First-principles data

| Compound | Symmetry | Method | Remark | Result |
|---|---|---|---|---|
| CaSr$_3$S$_4$ | P4/mmm, tetragonal | PBEsol | - | hole mass (harmonic mean over directions) 0.496 m_e; shear modulus (Hill average) 35.88 GPa; Young's modulus (Hill average) 88.37 GPa; elastic constant C11 99.82 GPa; elastic constant C12 45.11 GPa |
| ZnIn$_3$SbTe$_4$ | P1, triclinic | PBEsol | - | hole mass (harmonic mean over directions) 0.161 m_e |
| CrGeF$_6$ | R$\bar{3}$, rhombohedral | HISS | - | hole mass (harmonic mean over directions) 4.446 m_e; largest spin moment on one atom 3.410 μB |
| In$_2$Ga$_3$P$_3$S$_3$ | Pmm2, orthorhombic | SCAN+rVV10 | - | hole mass (harmonic mean over directions) 0.935 m_e |
| AgAlSiTe$_3$Se | P1, triclinic | TASK | doubtful | hole mass (harmonic mean over directions) 1.214 m_e |
| CdMg$_3$O$_4$ | Cmmm, orthorhombic | PBEsol | doubtful | hole mass (harmonic mean over directions) 1.355 m_e |
| K2HSI | P21/m | PBEsol | - | hole mass (harmonic mean over directions) 1.251 m_e; shear modulus (Hill average) 5.58 GPa; Young's modulus (Hill average) 14.68 GPa; Poisson's ratio (Hill average) 0.316; longitudinal speed of sound in a polycrystal 2.824 km/s |
| Zn$_6$TiO$_8$ | Fm$\bar{3}$m, cubic | optPBE-vdW | - | hole mass (harmonic mean over directions) 0.926 m_e; shear modulus (Hill average) 48.44 GPa; Young's modulus (Hill average) 130.4 GPa; elastic constant C11 183.9 GPa; elastic constant C12 119.2 GPa |